First-principles data

## ML WSe2, one impact of a neutral 5 eV H atom, incident along the normal, aimed at a point 0.1 Å from the highest W atom, on a line that passes 1.84 Å from Se at the top and 1.87 Å from Se at the top, slab at 0 K
r2SCAN molecular dynamics results
remark: one trajectory, not a mean
max. H depth relative to the highest host atom (positive below, negative above): 0.52 Å
smallest projectile–Se internuclear distance during the collision: 1.77 Å
smallest projectile–W internuclear distance during the collision: 1.15 Å
largest kinetic energy acquired by a recoiling Se atom of the target: 0.03 eV
largest kinetic energy acquired by a recoiling W atom of the target: 0.12 eV